## clean m-ZrO2(-111), Br atom (bonded to O and Zr of the surface) of reacted Br2 (split into Br (on Zr) and Br (on O and Zr)), adsorbed at an areal density of 0.75/nm²
r²SCAN+rVV10 results
remark: other products may be lower
adsorbate–surface Br–O bond length: 1.85 Å
adsorbate–surface Br–Zr bond length: 3.03 Å
height relative to the topmost heavy atom of the surface before adsorption: 1.1 Å